Simulation summary

According to r2SCAN+rVV10, rhombohedral Ba<sub>2</sub>SSe (R-3m) has a G-modulus of 25 GPa and a Young's modulus of 63 GPa.
According to r2SCAN+rVV10, monoclinic BaN<sub>2</sub> (C2/c) has a G-modulus of 31 GPa and a Young's modulus of 79 GPa.
At the DFT (r2SCAN) level, SrCu3Si2 (C2/m) shows a G-modulus of 43 GPa and a Young's modulus of 110 GPa.
At the DFT (r2SCAN) level, cubic Al<sub>2</sub>Y (Fd-3m) shows a G-modulus of 69 GPa and a Young's modulus of 163 GPa.